First-principles data

Formula	Space group	Case	Functional	Result
FeAuSi2	Cc	-	r²SCAN	formation energy from the elements -0.13 eV/atom
BiOsO4	C2/c	-	r²SCAN	mean atomic volume 12.7 Å³ per atom
Y$_4$Fe$_3$CoB$_4$	P-42m	-	GGA-PBEsol	density ρ 5.53 g/cm3; formation energy ΔE$_{cp}$ relative to the most competing phases 4 meV per atom; density of states at the Fermi level 1.02 per eV per atom
Hg4SiO4	C2/m	-	r²SCAN+rVV10	net magnetic moment μ 0.00 μB per atom
Y3Rh2Ge	Pnma	-	r²SCAN	formation energy from the elements -0.81 eV/atom
Fe$_4$Be$_{21}$B$_3$	R-3m	-	r²SCAN	formation energy from the elements -0.09 eV/atom
CaBi$_2$O$_6$	P4$_2$/mnm	-	r²SCAN	shear modulus 58 GPa; E-modulus 150 GPa
AlSi	Pmma	-	r²SCAN	formation energy from the elements 0.03 eV/atom
ZnInSbTe	P3m1	-	r²SCAN	bulk elastic modulus 39 GPa
Fe3Al2B2	Cmmm	(111) surface	r²SCAN	WF 4.75 eV
Fe$_9$Al$_{13}$Ge$_2$	C2/m	u: 7.2, double counting: fixed, bands: pbesol, kelvin: 600	PBEsol+DMFT at 600 K with U = 7.2 eV and a fixed double counting, paramagnetic	DMFT gap in the paramagnetic phase 0.0 eV; DMFT mass renormalization 1.30; γ$_{DMFT}$ per f.u. 15.2 mJ/(mol K²); DMFT long-time local moment along one axis in the paramagnetic state, maximum over sites 0.20 μ_B; largest single-axis instantaneous local moment from dynamical mean-field theory 1.66 μ_B
Th5Pt4Cd	P4/m	-	r²SCAN	formation energy from the elements -1.05 eV/atom
HfFeCu2	Pmmn	-	r²SCAN	theoretical band gap 0.00 eV
CuZr$_2$O$_5$	P2$_1$2$_1$2$_1$	-	r²SCAN	largest local moment 0.62 μ_B; μ_0M_s 0.00 T; energy of the lowest non-ferromagnetic order relative to the ferromagnetic state -36 meV per magnetic atom
K$_3$Na$_2$Hf$_3$Ti$_4$Te$_{14}$	P-3m1	-	r²SCAN	mean atomic volume 30.1 Å³ per atom
Ba$_3$Nb$_2$Mo$_2$O$_{12}$	C2/c	-	r²SCAN	net magnetic moment μ 0.00 μB per atom